DFT results

a mean-field microkinetic model on r²SCAN+rVV10//rev-vdW-DF2 (worse than guessing on published processes) gives thermal ALD of CoAl on Al/Co-terminated CoAl(110) using sequential pulses of CpCo(CO)2, AlI3 and H2 (doses: 10 Pa for 2 s then 100 Pa for 10 s then 100 Pa for 10 s, with 5 s purges) (remark: this model missed its lab check; the model has no sink for the precursor's carbon, so any that stays limits growth; the slab's lower magnetic state isn't used; no growth of CoAl, with solid Al2O3 favoured; that may be false, as this functional puts deposition too far uphill) a net Al deposition per ALD cycle at 100 °C of 0.00 atoms/nm² and a net Co deposition per ALD cycle at 100 °C of 0.00 atoms/nm².
a mean-field microkinetic model on RPBE//rev-vdW-DF2 (worse than guessing on published processes) gives thermal ALD of RhAl on Al/Rh-terminated RhAl(110) from Rh(acac)3, then Al(N(CH3)2)3, then H2 (doses: 10 Pa for 2 s then 100 Pa for 10 s then 100 Pa for 10 s, with 5 s purges, acac: acetylacetonate) (remark: this model missed its lab check; the model has no sink for the precursor's carbon, so any that stays limits growth; the cycles deposit an excess of the co-reactant's metal, with solid Al4C3 favoured) a net Al deposition per ALD cycle at 400 °C of 1.1 atoms/nm² and a net Rh deposition per ALD cycle at 400 °C of 0.00 atoms/nm².
a mean-field microkinetic model on RPBE//rev-vdW-DF2 (worse than guessing on published processes) gives thermal ALD of RuAl on Al-terminated RuAl(100) from Ru(dmbd)(CO)3, then Al(CH3)3 (doses: 10 Pa for 2 s then 100 Pa for 10 s, with 5 s purges, dmbd: 2,3-dimethylbutadiene) (remark: this model missed its lab check; growth from the precursor alone may be false; the model has no sink for the precursor's carbon, so any that stays limits growth; no growth of RuAl; that may be false, as this functional puts deposition too far uphill; not yet steady) a net Al deposition per ALD cycle at 300 °C of 0.060 atoms/nm² and a net Ru deposition per ALD cycle at 300 °C of 0.00 atoms/nm².
a mean-field microkinetic model on RPBE//rev-vdW-DF2 (worse than guessing on published processes) gives a three-step thermal ALD process for Al3Sc on the Al/Sc-terminated (111) surface of Al3Sc with Sc(Me-amd)3, Al(CH3)3 and H2 dosed in that order (doses: 10 Pa for 2 s then 100 Pa for 10 s then 100 Pa for 10 s, with 5 s purges, Me-amd: N,N'-dimethylacetamidinate) (remark: this model missed its lab check; the precursor already loosens a ligand as it lands; the model has no sink for the precursor's carbon, so any that stays limits growth; saturation is unsure, as dense layers rebuild the surface; no growth of Al3Sc, with solid C favoured; that may be false, as this functional puts deposition too far uphill) a net Al deposition per ALD cycle at 200 °C of 0.00 atoms/nm² and a net Sc deposition per ALD cycle at 200 °C of 0.00 atoms/nm².